gas-phase reaction Ni(MeCp)2 + H2 → Ni(MeCp)H + MeCpH | transition-state theory on r2SCAN-D4//PBE0-D3(BJ) (remark: not checked against measurements; the saddle lies below the separated products; oxidative addition wasn't searched) | log10 of the rate per molecule in s⁻¹ at a co-reactant partial pressure of 100 Pa and 200 °C: -11.1 | log10 of the rate per molecule in s⁻¹ at a co-reactant partial pressure of 100 Pa and 300 °C: -8.4 | log10 of the rate per molecule in s⁻¹ at a co-reactant partial pressure of 100 Pa and 400 °C: -6.6
La-Ir compound La3Ir2 [No. 148], r2SCAN structure | r2SCAN meta-GGA (remark: the structure isn't fully relaxed) | vF (Fermi-surface average): 2.76 ×10⁵ m/s
monoclinic (P21/c) Hf0.5Zr0.5O2 with Al on 6.25% of the cation sites and compensating vacancies on 1.56% of the O sites, clamped to the polar phase's (001) plane at -1% biaxial strain, in its own lowest orientation, one quasi-random Hf15Zr15Al2O63 cell | r2SCAN+rVV10 | mean Z* of Al: 3.35 e | mean Z* of Hf: 5.12 e | mean Z* of Zr: 5.21 e | mean Z* of O: -2.57 e
amorphous SiO2 with 4.1 OH groups per square nanometer, reaction O-SiH2I* + H2O → O-SiH2(OH)* + HI (co-reactant's ligand exchange; following O-H* + SiH2I2 → O-SiH2I* + HI; the grafted Si is bonded to one O of the surface), 1.45 nm² cell | transition-state theory on HSE06-D3(BJ)//r2SCAN+rVV10 (remark: r2SCAN+rVV10 missed its lab check on barriers; one patch of a glass that a learned potential made) | log10 of the number of barrier crossings per second per free site from the gas at 1 Torr, 100 °C: -2.6 | log10 of the number of barrier crossings per second per free site from the gas at 1 Torr, 200 °C: -1.9 | log10 of the number of barrier crossings per second per free site from the gas at 1 Torr, 300 °C: -1.4 | log10 of the number of barrier crossings per second per free site from the gas at 1 Torr, 400 °C: -1.1 | base-10 logarithm of the rate constant (s⁻¹) at 100 °C, with the adsorbed state as the initial state: 2.2 | base-10 logarithm of the rate constant (s⁻¹) at 200 °C, with the adsorbed state as the initial state: 4.1
the gas-phase reaction Nb(OEt)5 + H2O → Nb(OH)(OEt)4 + EtOH | r2SCAN-D4//PBE0-D3(BJ) (remark: not checked against measurements; the saddle lies below the separated products; the reactants first form a complex; the barrier from the reactants' complex may be much higher) | single-step enthalpy barrier at 298 K from separated reactants: -27.8 kJ/mol
clean AlN(10-10), surface Al atom (bonded to 3 N, and to O of the adsorbate; level with the adsorbate-free surface's top heavy atom; Al-N 1.84 to 1.89 Å, Al-adsorbate O 1.83 Å) beside reacted acetic acid (split into C2H3O2 (on Al) and H (on N)), coverage 1.08 per nm² | HSE06 ΔSCF on r2SCAN+rVV10 geometries (remark: its lab check passed, but had no case like this; its calibration, in a metal, may not carry over; other products may be lower) | Al 2p3/2 core-electron binding energy (CEBE) from the adsorbate-free substrate's vacuum level on a scale anchored to one measured line: 78.51 eV
Hf(NH)Cl3* → Hf(HCl)NCl2* on Hf/N-terminated HfN(100) | harmonic transition-state theory on r2SCAN+rVV10//rev-vdW-DF2 (remark: the same calculation in rev-vdW-DF2 missed its lab check on barriers; the program warned about an electronic state; probably too high; no saddle, and the path may rise further) | base-10 logarithm of the forward reaction rate constant in s⁻¹ at 200 °C: -21.2 | base-10 logarithm of the forward reaction rate constant in s⁻¹ at 300 °C: -15.0 | base-10 logarithm of the forward reaction rate constant in s⁻¹ at 400 °C: -10.7
α-alumina | HSE06 hybrid DFT | on-site force constant of O along the softest direction: 12.7 eV/Å² | intermediate principal value of the onsite force-constant tensor Φii of the oxygen atom: 19.8 eV/Å² | on-site spring constant k_max of oxygen in the direction of greatest stiffness: 25.4 eV/Å²
corundum-type gallium oxide, zinc replacing gallium | HSE06 hybrid DFT (remark: a charge may not be stable; not checked against measurements) | emission linewidth at 300 K for electron capture by the 0 charge state: 0.55 eV
reaction cyclo[CH2CH2CH2CHCH2CH2CHCH]* → cod* + H* on Al/Ir-terminated IrAl(110), cod: 1,5-cyclooctadiene | r2SCAN+rVV10//rev-vdW-DF2 (remark: not checked against measurements) | energy of reaction with all species adsorbed separately: -0.73 eV
reaction Mo(Cp)* + H* → Mo* + CpH* on Si-terminated tetragonal MoSi2(112) | harmonic transition-state theory on r2SCAN+rVV10//rev-vdW-DF2 (remark: the same calculation in rev-vdW-DF2 missed its lab check on barriers; the saddle is only one stage's, and another may be higher; a much lower path may exist; DFT didn't follow the whole path) | log10 of the forward rate constant in s⁻¹ at 200 °C, per site at unit coverages: -20.1 | log10 of the forward rate constant in s⁻¹ at 300 °C, per site at unit coverages: -14.4 | log10 of the forward rate constant in s⁻¹ at 400 °C, per site at unit coverages: -10.3 | log10(k_rev/s⁻¹) at 300 °C, per site at unit coverages: 6.8
C2H6 on clean Si(100)-p(2×2) with buckled dimers, coverage 0.85 per nm², intact | r2SCAN+rVV10 (remark: this method missed its lab check) | E_ads (negative for stable adsorption): -0.27 eV
a-Ga-Zn-O (Ga:Zn = 2:1) containing an H_i defect, 168-atom sample no. 1, Fermi level at the conduction band minimum, against ½H2 | HSE06 (relaxed in HSE06) (remark: a learned potential made the glass; not checked against measurements; includes a lasting rearrangement of the glass) | minimum formation energy across sites in the -1 charge state (O–H configuration with two electrons trapped nearby): -0.08 eV
hydrogenated amorphous silicon nitride (SiN:H) with 20% H (modelled as Si44N62H26), reaction Si-H + H2 → Si-H + H2 of one molecule with one Si-H bond, at one 1.48 Å bond picked as typical, with the attacked Si bonded to 1 H and 3 N, and the leaving H to 1 Si, in the product | r2SCAN+rVV10 (remark: the glass is a bond-switching model) | interatomic distance from the attacked Si center to the attacking H of the reacting molecule: 1.48 angstrom
first intermediate in the aqueous cleavage of the Si-O bond of Si(OH)2-O in the ring Si(OH)2O(SiH2O)3 (a cluster model of SiO2) by H3PO4, 3 further explicit waters, etchant at 1 mol/L, associative path; at this point: adduct | ωB97M-V/SMD//B3LYP-D4 | Wiberg bond index (WBI) for the Si-O bond to the departing group: 0.62 | net atomic charge of the silicon centre from intrinsic atomic orbitals: 1.87 e | net atomic charge of the leaving O from IAO population analysis: -0.99 e
CCdTi2 MAX phase, r2SCAN structure | DFT (PBEsol) | vF (Fermi-surface average): 4.54 ×10⁵ m/s